When the reaction Hf(NEtMe)4 → HfC12H32N4(H)* (in which the surface's O-H bond parts, with what it took from the surface in brackets; Hf(NEtMe)4 = tetrakis(ethylmethylamido)hafnium) at a full inhibitor layer of bis(dimethylamino)dimethylsilane (bound by SiMe2(NMe2)2 + H* → SiC4H12N* + C2H7N; 1.7 per nm²), less one molecule per cell, on amorphous HfO2 with 6.7 OH per nm² (1.19 nm² cell, gas at 10 Pa) is calculated with transition-state theory on ωB97M-V//r2SCAN+rVV10 (remark: not checked against measurements; a product has no bond to the surface, and might desorb; crowded by its periodic images; one patch of a glass that a learned potential made; the product can fall back, so it assumes a further step that takes 1 s; with estimated vibrations), the log10 of the net rate per site in s⁻¹ at 150 °C, ignoring competing reactions is -2.3, the log10 of the net rate per site in s⁻¹ at 250 °C, ignoring competing reactions is -3.9 and the log10 of the net rate per site in s⁻¹ at 350 °C, ignoring competing reactions is -6.2.

When the reaction GaMe3 → GaMe2* + Me* (GaMe3 = trimethylgallium) at a full inhibitor layer of aniline (bound by aniline → C6H6N* + ½ H2; 4.5 per nm²), less one molecule per cell, on bare TiN(100) surface (1.78 nm² slab cell, gas phase at 10 Pa) is calculated with transition-state theory on rev-vdW-DF2//r2SCAN+rVV10 (remark: not checked against measurements; from a constrained structure, not a true saddle; the product can fall back, so it assumes a further step that takes 1 s; with estimated vibrations), the log10 of the net rate per site in s⁻¹ at 150 °C, ignoring competing reactions is -12.8, the log10 of the net rate per site in s⁻¹ at 250 °C, ignoring competing reactions is -13.2 and the log10 of the net rate per site in s⁻¹ at 350 °C, ignoring competing reactions is -13.5.

When the reaction Ru(EtCp)2 → C14H17Ru* + H* (by C-H scission; Ru(EtCp)2 = bis(ethylcyclopentadienyl)ruthenium) at a full inhibitor layer of pyridine (bound by pyridine → C5H4N* + H*; 2.0 per nm²), less one molecule per cell, on amorphous MoO3 with 4.1 OH per nm² (a model of molybdenum's native oxide) (1.46 nm² cell, gas at 10 Pa) is calculated with transition-state theory on rev-vdW-DF2//r2SCAN+rVV10 (remark: not checked against measurements; an unconfirmed saddle; its electronic state is in doubt; one patch of a glass that a learned potential made; the product can fall back, so it assumes a further step that takes 1 s; with estimated vibrations), the log10 of the net rate per site in s⁻¹ at 150 °C, ignoring competing reactions is -23.1, the log10 of the net rate per site in s⁻¹ at 250 °C, ignoring competing reactions is -21.3 and the log10 of the net rate per site in s⁻¹ at 350 °C, ignoring competing reactions is -20.1.

When the reaction Co(iPr-amd)2 → Co(iPr-amd)* + iPr-amd* (Co(iPr-amd)2 = bis(N,N'-diisopropylacetamidinato)cobalt) on clean Ru(0001) surface (1.57 nm² slab cell, gas phase at 10 Pa) is calculated with transition-state theory on rev-vdW-DF2//r2SCAN+rVV10 (remark: this method missed its lab check on sticking probabilities; a higher saddle may lie on the way; crowded by its periodic images; the adsorbed molecule has a nearly broken bond; the product can fall back, so it assumes a further step that takes 1 s; with estimated vibrations), the log10 of the net rate per site in s⁻¹ at 150 °C, ignoring competing reactions is 1.4, the log10 of the net rate per site in s⁻¹ at 250 °C, ignoring competing reactions is 1.1, the log10 of the net rate per site in s⁻¹ at 350 °C, ignoring competing reactions is 0.8 and the log10 of the net rate per site in s⁻¹ at 450 °C, ignoring competing reactions is 0.6.

We ran transition-state theory on optB88-vdW//r2SCAN+rVV10 on the reaction O-H* + Ru(acac)3 → O-Ru(acac)2* + Hacac (Ru(acac)3 = tris(acetylacetonato)ruthenium) on amorphous RuO2 film on Ru(0001) bearing 3.8 OH/nm² (model of the native oxide on Ru) (1.57 nm² slab cell, gas phase at 10 Pa) (remark: r2SCAN+rVV10 missed its lab check on sticking probabilities; its electronic state is in doubt; one patch of a glass that a learned potential made) and found that its log10 of the net rate per site in s⁻¹ at 150 °C, ignoring competing reactions is -0.1, its log10 of the net rate per site in s⁻¹ at 250 °C, ignoring competing reactions is 1.4, its log10 of the net rate per site in s⁻¹ at 350 °C, ignoring competing reactions is 0.5 and its log10 of the net rate per site in s⁻¹ at 450 °C, ignoring competing reactions is -0.2.

When the reaction O-[C3H9Si]* + ZrCp(NMe2)3 → O-Zr(C5H5)(NMe2)2* + [C3H9Si]NMe2 (ZrCp(NMe2)3 = (cyclopentadienyl)tris(dimethylamido)zirconium) at a full inhibitor layer of (dimethylamino)trimethylsilane (bound by SiMe3(NMe2) + H* → SiC3H9* + C2H7N; 2.8 per nm²), less one molecule per cell, on a-SiO2 slab with 4.1 surface OH per nm² (1.45 nm² slab cell, gas phase at 10 Pa) is calculated with transition-state theory on HSE06-D3(BJ)//r2SCAN+rVV10 (remark: not checked against measurements; a higher saddle may lie on the way; a spectator ligand has slipped on or left its metal; from a constrained structure, not a true saddle; one patch of a glass that a learned potential made; the slab has a lower form; with estimated vibrations), the log10 of the net rate per site in s⁻¹ at 150 °C, ignoring competing reactions is -29.9, the log10 of the net rate per site in s⁻¹ at 250 °C, ignoring competing reactions is -24.8 and the log10 of the net rate per site in s⁻¹ at 350 °C, ignoring competing reactions is -21.4.

When the reaction Mo(PhEt)2 → C16H19Mo* + H* (by C-H scission; Mo(PhEt)2 = bis(ethylbenzene)molybdenum) on amorphous WO3 with 4.1 OH per nm² (a model of tungsten's native oxide) (1.46 nm² cell, gas at 10 Pa) is calculated with transition-state theory on HSE06-D3(BJ)//r2SCAN+rVV10 (remark: r2SCAN+rVV10 missed its lab check on sticking probabilities; a by-product's leaving isn't counted; a lower path may exist; a structure isn't fully relaxed; an electron probably moves on adsorption; an upper limit; its electronic state is in doubt; one patch of a glass that a learned potential made; the adsorbed molecule is an ion; with estimated vibrations), the log10 of the net rate per site in s⁻¹ at 150 °C, ignoring competing reactions is -35.0, the log10 of the net rate per site in s⁻¹ at 250 °C, ignoring competing reactions is -27.2, the log10 of the net rate per site in s⁻¹ at 350 °C, ignoring competing reactions is -23.3 and the log10 of the net rate per site in s⁻¹ at 450 °C, ignoring competing reactions is -20.5.

We ran transition-state theory on ωB97M-V//r2SCAN+rVV10 on the reaction [C5H7O2]* + TiCl4 → Cl* + [C5H7O2]TiCl3* at a full inhibitor layer of acetylacetone (enol) (bound by Hacac + OH* → C5H7O2* + H2O; 2.0 per nm²), less one molecule per cell, on amorphous TiO2 with 4.1 OH per nm² (1.46 nm² cell, gas at 10 Pa) (remark: not checked against measurements; from a constrained structure, not a true saddle; one patch of a glass that a learned potential made; the product can fall back, so it assumes a further step that takes 1 s; with estimated vibrations) and found that its log10 of the net rate per site in s⁻¹ at 150 °C, ignoring competing reactions is -6.8, its log10 of the net rate per site in s⁻¹ at 250 °C, ignoring competing reactions is -8.0 and its log10 of the net rate per site in s⁻¹ at 350 °C, ignoring competing reactions is -8.9.

When the reaction Ru(dmbd)(CO)3 → Ru(dmbd)(CO)2* + CO (Ru(dmbd)(CO)3 = tricarbonyl(2,3-dimethylbutadiene)ruthenium) on wurtzite ZnO(0001) surface hydroxylated with 5.6 OH/nm² at bridging sites (1.08 nm² slab cell, gas phase at 10 Pa) is calculated with transition-state theory on HSE06-D3(BJ)//r2SCAN+rVV10 (remark: r2SCAN+rVV10 missed its lab check on sticking probabilities; a lower, reacted state exists; the polar slab has an unscreened field), the log10 of the net rate per site in s⁻¹ at 150 °C, ignoring competing reactions is -10.6, the log10 of the net rate per site in s⁻¹ at 250 °C, ignoring competing reactions is -8.9, the log10 of the net rate per site in s⁻¹ at 350 °C, ignoring competing reactions is -7.8 and the log10 of the net rate per site in s⁻¹ at 450 °C, ignoring competing reactions is -6.9.

We ran transition-state theory on rev-vdW-DF2//r2SCAN+rVV10 on the reaction C6H15O3Si* + H2O → Si(nPr)(OMe)3 + OH* at a full inhibitor layer of trimethoxy(propyl)silane (bound by Si(nPr)(OMe)3 → SiC6H15O3* + ½ H2; 1.8 per nm²) on clean Pt(111) surface (1.67 nm² slab cell, gas phase at 10 Pa) (remark: r2SCAN+rVV10 missed its lab check on layers' densities and losses; the loss may only thin the layer) and found that its log10 of the net rate per site in s⁻¹ at 150 °C, ignoring competing reactions is -11.6, its log10 of the net rate per site in s⁻¹ at 250 °C, ignoring competing reactions is -9.2, its log10 of the net rate per site in s⁻¹ at 350 °C, ignoring competing reactions is -7.5 and its log10 of the net rate per site in s⁻¹ at 450 °C, ignoring competing reactions is -6.3.

We ran transition-state theory on HSE06-D3(BJ)//r2SCAN+rVV10 on the reaction [C4H9O3P]H* + Hf(NMe2)4 → [C4H9O3P]Hf(NMe2)3* + HNMe2 (Hf(NMe2)4 = tetrakis(dimethylamido)hafnium) at a full inhibitor layer of butylphosphonic acid (bound by BuPO3H2 → PC4H10O3* + H*; 2.8 per nm²) on wz-CoO(0001) with 5.7 bridging OH nm⁻², as a model of the native oxide on cobalt (1.40 nm² slab cell, gas phase at 10 Pa) (remark: not checked against measurements; a chelated product may be lower; a surface atom is drawn up, over an unknown barrier; an upper limit; with estimated vibrations) and found that its log10 of the net rate per site in s⁻¹ at 150 °C, ignoring competing reactions is 4.1, its log10 of the net rate per site in s⁻¹ at 250 °C, ignoring competing reactions is 4.1 and its log10 of the net rate per site in s⁻¹ at 350 °C, ignoring competing reactions is 4.0.

When the reaction O-H* + SiPh(OMe)3 → O-SiPh(OMe)2* + MeOH (SiPh(OMe)3 = trimethoxy(phenyl)silane) on amorphous Al2O3 with 7.2 OH per nm² (2.22 nm² cell, gas at 10 Pa) is calculated with transition-state theory on r2SCAN+rVV10 (remark: this method missed its lab check on sticking probabilities; a higher saddle may lie on the way; an unconfirmed saddle; from a constrained structure, not a true saddle; one patch of a glass that a learned potential made; the saddle may be that of another motion; the slab has a lower form), the log10 of the net rate per site in s⁻¹ at 150 °C, ignoring competing reactions is -1.4, the log10 of the net rate per site in s⁻¹ at 250 °C, ignoring competing reactions is -0.7, the log10 of the net rate per site in s⁻¹ at 350 °C, ignoring competing reactions is -1.3 and the log10 of the net rate per site in s⁻¹ at 450 °C, ignoring competing reactions is -1.8.

When the reaction WF6 → WF5* + F* at a full inhibitor layer of bis(dimethylamino)dimethylsilane (bound by SiMe2(NMe2)2 → SiC4H12N* + C2H6N*; 1.3 per nm²) on clean W(110) surface (1.48 nm² slab cell, gas phase at 10 Pa) is calculated with transition-state theory on rev-vdW-DF2//r2SCAN+rVV10 (remark: not checked against measurements; from a constrained structure, not a true saddle; other bonds change too; the inhibitors move aside, over an unknown barrier; the top may be a constrained point on the way into the layer; with estimated vibrations), the log10 of the net rate per site in s⁻¹ at 250 °C, ignoring competing reactions is -6.3, the log10 of the net rate per site in s⁻¹ at 400 °C, ignoring competing reactions is -4.8 and the log10 of the net rate per site in s⁻¹ at 550 °C, ignoring competing reactions is -3.8.

We ran transition-state theory on rev-vdW-DF2//r2SCAN+rVV10 on the reaction [C6H6N]* + Si2Cl6 → Cl* + [C6H6N]Si(SiCl3)Cl2 at a full inhibitor layer of aniline (bound by aniline → C6H6N* + ½ H2; 5.4 per nm²), less one molecule per cell, on clean Cu(111) surface (1.48 nm² slab cell, gas phase at 10 Pa) (remark: not checked against measurements; a higher saddle may lie on the way; a lower path may exist; from a constrained structure, not a true saddle; the separated products may be too high; the top may be a constrained point on the way into the layer; with estimated vibrations) and found that its log10 of the net rate per site in s⁻¹ at 250 °C, ignoring competing reactions is -23.9, its log10 of the net rate per site in s⁻¹ at 400 °C, ignoring competing reactions is -18.6 and its log10 of the net rate per site in s⁻¹ at 550 °C, ignoring competing reactions is -15.2.

When the reaction [C2H5O]* + Hf(NMe2)4 → NMe2* + [C2H5O]Hf(NMe2)3 (Hf(NMe2)4 = tetrakis(dimethylamido)hafnium) at a full inhibitor layer of ethanol (bound by EtOH → C2H5O* + H*; 5.1 per nm²) on clean C54-TiSi2(001) surface (1.57 nm² slab cell, gas phase at 10 Pa) is calculated with transition-state theory on optB88-vdW//r2SCAN+rVV10 (remark: not checked against measurements; a surface atom is drawn up, over an unknown barrier; from a constrained structure, not a true saddle; includes a rearrangement of the surface; the slab has a lower form; the top may be a constrained point on the way into the layer; with estimated vibrations), the log10 of the net rate per site in s⁻¹ at 150 °C, ignoring competing reactions is -8.1, the log10 of the net rate per site in s⁻¹ at 250 °C, ignoring competing reactions is -7.9 and the log10 of the net rate per site in s⁻¹ at 350 °C, ignoring competing reactions is -7.8.

We ran transition-state theory on optB88-vdW//r2SCAN+rVV10 on the reaction Ru(EtCp)2 → C14H17Ru* + H* (by C-H scission, on the surface's metal atoms; Ru(EtCp)2 = bis(ethylcyclopentadienyl)ruthenium) on (2×1) oxygen-covered Mo(110) surface (½ ML in threefold sites) (1.12 nm² slab cell, gas phase at 10 Pa) (remark: r2SCAN+rVV10 missed its lab check on sticking probabilities; assumes that the H is carried off) and found that its log10 of the net rate per site in s⁻¹ at 150 °C, ignoring competing reactions is 3.9, its log10 of the net rate per site in s⁻¹ at 250 °C, ignoring competing reactions is 3.4, its log10 of the net rate per site in s⁻¹ at 350 °C, ignoring competing reactions is 2.7 and its log10 of the net rate per site in s⁻¹ at 450 °C, ignoring competing reactions is 2.3.

When the reaction O-H* + Ru(EtCp)2 → O-Ru(EtCp)* + EtCpH (Ru(EtCp)2 = bis(ethylcyclopentadienyl)ruthenium) at a full inhibitor layer of (dimethylamino)trimethylsilane (bound by SiMe3(NMe2) + H* → SiC3H9* + C2H7N; 2.3 per nm²) on hydroxylated rutile SnO2(110) (4.7 terminal and 4.7 bridging OH per nm²) (1.29 nm² slab cell, gas phase at 10 Pa) is calculated with transition-state theory on rev-vdW-DF2//r2SCAN+rVV10 (remark: not checked against measurements; from a constrained structure, not a true saddle; its electronic state is in doubt; sensitive to the slab's thickness; the final products' energy is unknown; with estimated vibrations), the log10 of the net rate per site in s⁻¹ at 150 °C, ignoring competing reactions is -63.1, the log10 of the net rate per site in s⁻¹ at 250 °C, ignoring competing reactions is -51.1 and the log10 of the net rate per site in s⁻¹ at 350 °C, ignoring competing reactions is -42.9.

When the reaction [C4H9S]* + Hf(NMe2)4 → NMe2* + [C4H9S]Hf(NMe2)3 (Hf(NMe2)4 = tetrakis(dimethylamido)hafnium) at a full inhibitor layer of butanethiol (bound by BuSH → C4H9S* + H*; 2.5 per nm²), less one molecule per cell, on bare TiC(100) surface (1.21 nm² slab cell, gas phase at 10 Pa) is calculated with transition-state theory on optB88-vdW//r2SCAN+rVV10 (remark: not checked against measurements; crowded by its periodic images; from a constrained structure, not a true saddle; the separated products may be too high; with estimated vibrations), the log10 of the net rate per site in s⁻¹ at 150 °C, ignoring competing reactions is -13.5, the log10 of the net rate per site in s⁻¹ at 250 °C, ignoring competing reactions is -7.0 and the log10 of the net rate per site in s⁻¹ at 350 °C, ignoring competing reactions is -4.2.

We ran transition-state theory on ωB97M-V//r2SCAN+rVV10 on the reaction [C9H21NO3Si]H* + Ru(EtCp)2 → [C9H21NO3Si]Ru(EtCp)* + EtCpH (Ru(EtCp)2 = bis(ethylcyclopentadienyl)ruthenium) at a full inhibitor layer of (3-aminopropyl)triethoxysilane (bound by APTES → SiC9H22NO3* + H*; 1.7 per nm²), less one molecule per cell, on a-Si3N4 with an areal density of 4.3 per nm² for NH2 and 4.3 per nm² for NH (1.16 nm² slab cell, gas phase at 10 Pa) (remark: not checked against measurements; its edge-sharing tetrahedra may be unusually reactive; one patch of a glass that a learned potential made; the slab has a lower form; with estimated vibrations) and found that its log10 of the net rate per site in s⁻¹ at 150 °C, ignoring competing reactions is -30.9, its log10 of the net rate per site in s⁻¹ at 250 °C, ignoring competing reactions is -24.4 and its log10 of the net rate per site in s⁻¹ at 350 °C, ignoring competing reactions is -20.7.

We ran transition-state theory on HSE06-D3(BJ)//r2SCAN+rVV10 on the reaction N-H* + Ru(EtCp)2 → N-Ru(EtCp)* + EtCpH (Ru(EtCp)2 = bis(ethylcyclopentadienyl)ruthenium) at a full inhibitor layer of butanethiol (bound by BuSH + NH2* → C4H9S* + NH3; 3.4 per nm²), less one molecule per cell, on Si(100)-2×1 fully covered by H–Si–Si–NH2 dimers with the same orientation along the row (1.18 nm² slab cell, gas phase at 10 Pa) (remark: not checked against measurements; crowded by its periodic images; with estimated vibrations) and found that its log10 of the net rate per site in s⁻¹ at 150 °C, ignoring competing reactions is -33.6, its log10 of the net rate per site in s⁻¹ at 250 °C, ignoring competing reactions is -27.8 and its log10 of the net rate per site in s⁻¹ at 350 °C, ignoring competing reactions is -23.9.

We ran transition-state theory on r2SCAN+rVV10 on the reaction Mo(cht)(CO)2* + H2 → Mo(cht)(CO)(H2)* + CO on Cu2O(100) with 5.6 bridging OH per nm² (a model of copper's native oxide), carrying the product of Mo(cht)(CO)3 → Mo(cht)(CO)2* + CO (1.43 nm² slab cell, gas phase at 10 Pa) (remark: not checked against measurements; an unconfirmed saddle; the adsorbed and transition states count from slightly different forms of the surface; with estimated vibrations) and found that its log10 of the net rate per site in s⁻¹ at 150 °C, ignoring competing reactions is -11.3, its log10 of the net rate per site in s⁻¹ at 250 °C, ignoring competing reactions is -8.1, its log10 of the net rate per site in s⁻¹ at 350 °C, ignoring competing reactions is -5.9 and its log10 of the net rate per site in s⁻¹ at 450 °C, ignoring competing reactions is -4.4.

We ran transition-state theory on HSE06-D3(BJ)//r2SCAN+rVV10 on the reaction N-H* + Hf(MeCp)2Me(OMe) → N-Hf(MeCp)2Me* + MeOH (Hf(MeCp)2Me(OMe) = methoxo(methyl)bis(methylcyclopentadienyl)hafnium) on amorphous Si2N2O surface terminated with 1.7 NH2, 3.4 OH and 3.4 NH groups per nm² (1.18 nm² slab cell, gas phase at 10 Pa) (remark: r2SCAN+rVV10 missed its lab check on sticking probabilities; its edge-sharing tetrahedra may be unusually reactive; one patch of a glass that a learned potential made; the slab has a lower form; with estimated vibrations) and found that its log10 of the net rate per site in s⁻¹ at 150 °C, ignoring competing reactions is -4.4, its log10 of the net rate per site in s⁻¹ at 250 °C, ignoring competing reactions is -4.3, its log10 of the net rate per site in s⁻¹ at 350 °C, ignoring competing reactions is -4.2 and its log10 of the net rate per site in s⁻¹ at 450 °C, ignoring competing reactions is -4.1.

When the reaction SiMe3(NMe2) → SiMe3* + NMe2* (SiMe3(NMe2) = (dimethylamino)trimethylsilane) on bare β-Mo2N(001) (1.44 nm² slab cell, gas phase at 10 Pa) is calculated with transition-state theory on rev-vdW-DF2//r2SCAN+rVV10 (remark: this method missed its lab check on sticking probabilities; its electronic state is in doubt; r2SCAN+rVV10's magnetism here may be an artefact; the path was followed in a higher electronic state; the product can fall back, so it assumes a further step that takes 1 s; the slab has a lower form; with estimated vibrations), the log10 of the net rate per site in s⁻¹ at 150 °C, ignoring competing reactions is -0.8, the log10 of the net rate per site in s⁻¹ at 250 °C, ignoring competing reactions is -3.5, the log10 of the net rate per site in s⁻¹ at 350 °C, ignoring competing reactions is -5.5 and the log10 of the net rate per site in s⁻¹ at 450 °C, ignoring competing reactions is -7.0.

We ran transition-state theory on r2SCAN+rVV10 on the reaction MoO2Cl2 → MoO2Cl* + Cl* (opening one of the surface's Si-Ge bonds) on Si0.5Ge0.5(100)-(2×1), with one H on each dimer atom (1.22 nm² cell, gas at 10 Pa) (remark: this method missed its lab check on sticking probabilities; one random arrangement of the alloy; the product can fall back, so it assumes a further step that takes 1 s; with estimated vibrations) and found that its log10 of the net rate per site in s⁻¹ at 150 °C, ignoring competing reactions is -14.5, its log10 of the net rate per site in s⁻¹ at 250 °C, ignoring competing reactions is -12.9, its log10 of the net rate per site in s⁻¹ at 350 °C, ignoring competing reactions is -13.0 and its log10 of the net rate per site in s⁻¹ at 450 °C, ignoring competing reactions is -13.0.